spinel Y2CdS4 (space group Fd-3m), +3% biaxial (001) strain at constant perpendicular cell length by PBEsol (remark: doubtful) => orientationally averaged electronic relative permittivity εr,∞ 6.341, directionally averaged long-wavelength refractive index 2.518
AgGaSeTe (space group Cc), -1.2% (001) biaxial strain by PW91 => hole effective mass mh* harmonically averaged over directions 0.094 m0